product complex of the gas-phase protolysis Rh(cod)Cp + N2H4 → Rh(NH2NH)(cod) + CpH, singlet; cod: 1,5-cyclooctadiene / PW6B95-D3(BJ)//ωB97X-D3(BJ) (remark: not checked against measurements) / enthalpy at 298 K with respect to the infinitely separated reactants 93.7 kJ/mol
*CHNH → *HCN + *H on theta-CuAl2(001) (Al-terminated) / harmonic transition-state theory on RPBE//rev-vdW-DF2 / decadic logarithm of the forward rate coefficient in s⁻¹ at 200 °C -2.8 / decadic logarithm of the forward rate coefficient in s⁻¹ at 300 °C 0.0 / decadic logarithm of the forward rate coefficient in s⁻¹ at 400 °C 2.0
amorphous In-Ga-Zn oxide (In:Ga:Zn = 1:4:1), Ga atom (bonded to 4 O; 3.51 Å from the defect) at interstitial H (charge +1; as a hydroxyl; nearest metals Ga at 2.5 Å, Zn at 2.5 Å, In at 3.0 Å, Ga at 3.4 Å and In at 3.4 Å) / LAK on r2SCAN geometries (remark: such values missed their lab check; a learned potential made the glass) / ⁷¹Ga quadrupolar coupling constant C_Q 16.2 MHz
amorphous InGaZnO4 of low density (4.75 g/cm³), Zn atom (bonded to 4 O at 1.86 to 2.13 Å), defect-free, quenched sample 5 / LAK on r2SCAN geometries (remark: such values missed their lab check; a learned potential made the glass) / ⁶⁷Zn NMR quadrupolar coupling parameter C_Q -39.8 MHz
Pt (#225), free-standing (100) nanofilm (thickness 0.78 nm), 4 atomic layers, 300 K, current along [001] / r2SCAN on rescaled PBEsol geometries (remark: not checked against measurements) / ballistic conductance per unit width 14.3 G₀/nm / area-normalized ballistic conductance 1.41 ×10¹⁵ S/m² / ratio of ballistic conductance per cross-sectional area to that of the bulk 0.682 / σ/σ_bulk (same constant τ) 0.515
hydroxylated α-Al2O3(0001) with 15.3 bridging OH/nm², reaction O-AlMe2* + O3 → O-AlMe(CH2-OOOH)* (oxidant's insertion; following O-H* + AlMe3 → O-AlMe2* + CH4; the grafted Al is bonded to one O and one OH of the surface), 1.37 nm² cell / HSE06-D3(BJ)//r2SCAN+rVV10 (remark: not checked against measurements; an electron probably moves on adsorption; its electronic state is in doubt; the surface has already gained unpaired spins) / E_ads before reaction (negative = bound) -0.73 eV
α-GaN, Li_Ga defect, charge -1, spin 1/2, about C3v symmetry, nucleus: Ga with 4 N at 1.88 to 1.97 Å, 3.87 Å from the atom with the most spin, mean of 6 alike / r2SCAN on HSE06 geometries (remark: the isotropic part lacks core polarization; in a test radical the isotropic part was over 25% off the all-electron value) / gallium-69 contact hyperfine constant -7.36 MHz / anisotropic part (A∥ − a_iso)/2 of the ⁶⁹Ga hyperfine interaction 0.32 MHz
gaseous TiF(NMe2), name: (dimethylamido)fluorotitanium / CCSD(T)//ωB97X-D3(BJ) (remark: not checked against measurements) / vertical IP 6.67 eV / adiabatic IE 6.53 eV
bare wurtzite ZnO(10-10), ordered monolayer of the thiol C18H38S (R-SH → RS* + H*, R = octadecyl, H* on a surface anion), 2.98 molecules per nm², 1 per cell / rev-vdW-DF2 / total number of gauche linkages in the tails 0 per cell / ⟨N_bonds⟩ (molecule–surface) 2 per molecule / average length of the bonds between the molecule's sulfur and surface zinc 2.42 Å
Ru (P63/mmc), free-standing 0.27 nm thick (11-20) film, 2 atomic layers, 300 K, current along [1-100] / PBEsol on rescaled r2SCAN geometries (remark: not checked against measurements; functionals differ widely on its moments) / ballistic conductance per width G/W at -0.2 eV relative to the Fermi level 5.02 G₀/nm / ballistic conductance per width G/W at -0.1 eV relative to the Fermi level 5.06 G₀/nm / ballistic conductance per width G/W at +0.1 eV relative to the Fermi level 3.26 G₀/nm / ballistic conductance per width G/W at +0.2 eV relative to the Fermi level 2.55 G₀/nm
surface reaction CH2OH* → CHOH* + H* on the Al-terminated γ-TiAl(110) surface / r2SCAN+rVV10//rev-vdW-DF2 (remark: the same calculation in rev-vdW-DF2 missed its lab check; the slab's lower magnetic state isn't used) / activation energy from the adsorbed reactant 0.93 eV
InHF2 → InHF + F (gas phase) / PBE0-D3(BJ)//ωB97X-D3(BJ) (remark: not checked against measurements) / D_0 4.60 eV